When Ag2MgSiTe4 (#82) is calculated with G0W0@r2SCAN, the calculated G0W0 band gap is 1.98 eV.
We ran r2SCAN, against HSE06's band edges on cobalt at an interstitial site (Co_i) in AlTaO4 (#60) and found that its depth of the deepest CTL from the closest band edge is 2.22 eV.
We ran r2SCAN+D4 on LaHg2 (#191) and found that its magnetization M is 0.08 μB per atom.
When Ba4ZrO6 (#139) is calculated with HSE, the calculated electronic band gap is 3.85 eV.
We ran r2SCAN+D4 on BiZr4Te3 (#59) and found that its crystal density is 7.60 g/cc, its decomposition energy ΔEd (compound minus competing phases) is 23 meV/atom and its Fermi-level density of states is 0.60 per eV per atom.
We ran r2SCAN+rVV10 on ordered Mg0.8Zn0.2Se (#36) and found that its crystal density is 3.66 g/cc, its decomposition energy ΔEd (compound minus competing phases) is 25 meV/atom and its cohesion energy is 3.56 eV per atom.
When a (1 3 1)-oriented surface of YTl2 (#65) (slab: large) is calculated with BEEF-vdW, on RPBE's structures, the ΔE_ads of O* (DFT, BEEF-vdW) is -2.67 eV.
We ran the study of adsorption in HSE06+D4 (starting from r2SCAN's structures) on the (0001) surface of YHf2B6 (P6/mmm) and found that its E_ads(H) from HSE06+D4 is -1.29 eV.
We ran r2SCAN+rVV10 on Sc4S (#166) and found that its bulk modulus is 67 GPa.
When half-Heusler TiCoSb (F-43m) is calculated with r²SCAN, the bulk modulus is 154 GPa.
We ran r²SCAN on a (1 3 1)-oriented surface of CrFe3B2 (#42) and found that its COOH adsorption energy using the regularized-restored SCAN (r²SCAN) functional is -2.22 eV, its HCOO adsorption energy using the regularized-restored SCAN (r²SCAN) functional is -2.93 eV and its r2SCAN adsorption energy difference (COOH minus HCOO) is 0.709 eV.
We ran r²SCAN on CaHf2P3 (P63/mmc) and found that its weighted surface energy of the Wulff shape is 1.19 J m-2, its area fraction of the dominant facet family in the Wulff shape is 55 %, its flatness of the Wulff construction is 1, its elongation of the equilibrium crystal shape is 1.38, its ECS sphericity is 0.92 and its formation energy of a 5 nm nanoparticle is -1.232 eV per atom.
When HfCuAl (#38) is calculated with r²SCAN, the magnetization M is 0.29 μB per atom.
When a (1 1 0)-oriented surface of CoCu3Al4 (#123) is calculated with r²SCAN, the surface energy γ is 1.32 J m-2.
We ran HSE on Ba3NiO4 (#167) and found that its calculated minimum direct band gap is 3.64 eV, its crystal density is 6.01 g/cc and its decomposition energy ΔEd (compound minus competing phases) is 13 meV/atom.
We ran r2SCAN+rVV10 on a (1 1 0)-oriented surface of Sr2Al2O5 (#46) and found that its surface energy γ is 1.48 J m-2.
We ran r²SCAN on fluorite CdF2 (#225) and found that its formation energy is -2.50 eV per atom. In experiments on it, the formation enthalpy is -172.5 kcal/mol.
When silver at an interstitial site (Ag_i) in Ba2Mg(AsO4)2 (#14) is calculated with SCAN (remark: in a cell of 52 atoms), the single-atom silver binding energy in the host is -2.72 eV.
When BaSi2O5 (Cmce) is calculated with r²SCAN, the crystal density is 5.08 g/cc, the decomposition energy ΔEd (compound minus competing phases) is 159 meV/atom and the cohesion energy is 6.21 eV per atom. In the lab, BaSi2O5 (sanbornite (β), Pnma) shows a density of 3.774 g/cm³ (X-ray density).
We ran the study of a defect in DD-RSH-CAM (in r2SCAN's lattice) on zinc incorporated on the aluminum sublattice (Zn_Al) in chalcopyrite AgAlSe2 and found that its DD-RSH-CAM donor transition level below the conduction band minimum is 2.44 eV, its DD-RSH-CAM acceptor ionisation energy of the defect, measured from the valence band edge is 0.57 eV and its DD-RSH-CAM energy separation between the deepest defect level and the nearer of the VBM and CBM is 0.57 eV.
We ran HSE on beta-Li3BN2 and found that its magnetization M is 0.00 μB per atom.
We ran BEEF-vdW on EuNiIn5 (#123) and found that its mean atomic volume is 24.5 Å3/atom.
When the (10-11) surface of Hf2TlN (P63/mmc) is calculated with r²SCAN, the work function φ is 3.83 eV.
When Ba2ReN3 (#64) is calculated with r²SCAN, the formation energy is -0.82 eV per atom.